MnTaO4 (space group C2/m) by PBEsol → magnetic moment 0.7 μB/atom
monoclinic Fe2CrTiS4 (space group #10) by RPBE (remark: doubtful) → magnetic moment 1.0 μB/atom
CrOCl, 2D sheet by HSEsol → magnetic moment 1.0 μB/atom
Ti3Co3Si2Ge (space group P-6) by r²SCAN+rVV10 → magnetic moment 0.2 μB/atom
Ti2MnCo (space group P4/mmm), (110) surface, 4.2 Å film by PBE → magnetic moment 0.4 μB/atom
NiAs-type CrSb, (10-10) facet, t_film = 10.4 Å by PBE → magnetic moment 1.5 μB/atom
orthorhombic FeCo (space group #65), (010) facet, t_film = 4.0 Å by PBEsol → magnetic moment 2.3 μB/atom
orthorhombic FeOCl (space group #59), 2D sheet, N = 2 layers by LDA+U (remark: not the ground state) → magnetic moment 1.7 μB/atom
trigonal CdCrSTe (space group #156) by PBE → magnetic moment 0.9 μB/atom
ScLaBiFeO6 (space group R3) by PBEsol (remark: not the ground state) → magnetic moment 0.5 μB/atom
L12 FePd3, (111) facet, t_film = 6.6 Å by r²SCAN → magnetic moment 1.1 μB/atom
L12-ordered PtFe3, (111) facet, t_film = 4.2 Å by r²SCAN → magnetic moment 2.4 μB/atom
orthorhombic NiSrO2 (space group #63), (001) facet, t_film = 3.7 Å by r²SCAN+rVV10 → magnetic moment 0.5 μB/atom
Fe2As (space group P4/nmm) by PBEsol → magnetic moment 1.1 μB/atom
FeMgClBr3, 2D sheet by HSE06 → magnetic moment 0.7 μB/atom
tetragonal Mn2LaSi2 (space group #139), (101) facet, t_film = 7.4 Å by PBE → magnetic moment 0.9 μB/atom
Mg3NiO4 (space group Pm-3m) by LDA (remark: not the ground state; doubtful) → magnetic moment 0.0 μB/atom
trigonal MnCdTe2 (space group #156) by r²SCAN (remark: not the ground state) → magnetic moment 1.2 μB/atom
tetragonal CdCoIrSi (space group #99) by r²SCAN → magnetic moment 0.2 μB/atom
orthorhombic MnCoSrBaO5 (space group #47) by PBE → magnetic moment 0.6 μB/atom
monoclinic VHfO4 (space group #7), (010) facet, t_film = 4.9 Å by PBE → magnetic moment 0.2 μB/atom
L11 CuNi, (11-20) facet, t_film = 6.3 Å by PBEsol → magnetic moment 0.2 μB/atom
B19 TiAu (space group Pmma) by PBE → magnetic moment 0.3 μB/atom
hexagonal TaFeN2 (space group #187), (11-20) facet, t_film = 8.8 Å by PBE → magnetic moment 0.6 μB/atom